Task: estimate the harmonic transition-state theory on rev-vdW-DF2 result for the reaction Ru(CH2CHCHCH2)(PhEt)* → Ru(CH2CHCHCH)(PhEt)* + H* on Ru(0001) precovered with 10.1 H per nm² (1.59 nm² cell, PhEt: ethylbenzene) (remark: this method missed its lab check on clean surfaces' barriers; the barrier may be far too high, as the path may not begin at the reactant's lowest pose; the search may have missed a lower arrangement of the layer; may be too fast, as any rise to the separated fragments isn't counted).
Answer: 200 °C forward rate constant, log10(k/s⁻¹) 3.8, 300 °C forward rate constant, log10(k/s⁻¹) 5.3, 400 °C forward rate constant, log10(k/s⁻¹) 6.4 and log10(reaction probability per collision from the gas) at 300 °C, site blocking by the layer ignored 0.0

Task: estimate the harmonic transition-state theory on optB88-vdW//rev-vdW-DF2 result for the reaction CH3CH2CH2* → CH3CH2CH* + H* on Mo(110) (remark: the same calculation in rev-vdW-DF2 missed its lab check on barriers).
Answer: 200 °C forward rate constant, log10(k/s⁻¹) 7.9, 300 °C forward rate constant, log10(k/s⁻¹) 8.8, 400 °C forward rate constant, log10(k/s⁻¹) 9.5 and log10 of the reverse rate coefficient in s⁻¹ per surface site at 300 °C, for unit coverages of the reacting species 4.7

Task: estimate the harmonic transition-state theory on optB88-vdW//rev-vdW-DF2 result for the reaction CH3CH2CH* → CH3CH2C* + H* on Rh(211) (remark: the same calculation in rev-vdW-DF2 missed its lab check on barriers).
Answer: 200 °C forward rate constant, log10(k/s⁻¹) 10.4, 300 °C forward rate constant, log10(k/s⁻¹) 10.8, 400 °C forward rate constant, log10(k/s⁻¹) 11.1 and log10 of the reverse rate coefficient in s⁻¹ per surface site at 300 °C, for unit coverages of the reacting species 5.8